Computed values

harmonic transition-state theory on RPBE//rev-vdW-DF2 run on dissociation step *SiFCH3 → *CH3 + *SiF on the (0001) facet of Ru finished: log10 k_fwd (s⁻¹) at 200 °C = 7.6, log10 k_fwd (s⁻¹) at 300 °C = 8.4, log10 k_fwd (s⁻¹) at 400 °C = 9.0, log10 of the reverse rate coefficient in s⁻¹ per surface site at 300 °C, for unit coverages of the reacting species = 7.3